First-principles data

r2SCAN with HSE06 band edges predicts that N incorporated on the O sublattice (N_O) in Ruddlesden–Popper Zr2Ba3O7 (site 8g at 0 0.5 0.1, in the growth that favours it most) has a midgap formation energy of 1.46 eV.
r2SCAN with HSE06 band edges gives a Ge antisite on the Bi site (Ge_Bi) in Bi2GeO5 (Cmc2_1, orthorhombic) (in the growth that favours it most) a midgap formation energy of 1.94 eV.